DFT results

SrZn2AlGe [I4mm] by r2SCAN → phonon-limited basal-plane resistivity at 300 K 13.89 micro-ohm cm, e-ph resistivity at 300 K (I ∥ c) 35.10 micro-ohm cm, EPC constant λ 0.323, mean free path of electrons at 300 K 12.59 nm